1. the reaction HCOOH* → CHOH* + O* on Mo(111): rev-vdW-DF2 (remark: not checked against measurements) Δ_rE for separately adsorbed species -0.54 eV